First-principles data

- beta-germanium nitride in P63/m, hexagonal, +2.25% uniaxial strain along [1-100], other dimensions held: PBEsol average nearest-neighbor distance 1.849 Å, minimum first-shell distance around Ge 1.847 Å, maximum first-shell bond length around germanium 1.870 Å
- HgCdTe2 in P-4m2, tetragonal, on the lattice of HgZnTe2: PBE average nearest-neighbor distance 2.768 Å, average nearest-neighbor distance at the 4-coordinate Cd site 2.763 Å